Computed values

HSE06+D3(BJ) gives C16H30Si2 (P-1) (under an applied pressure of 0.5 GPa) a calculated band gap of 4.89 eV. hybrid DFT (HSE06) gives Al5Ga2P4As3 (R3m) (with the lattice vectors of In2Al5P4As3) a calculated band gap of 1.98 eV. BEEF-vdW gives LiSc2Ni (P4/mmm) (on the lattice of MgSc2Ni) a calculated band gap of 0.00 eV. hybrid DFT (HSE06) gives GaAlNSb (Pm) a calculated band gap of 0.00 eV.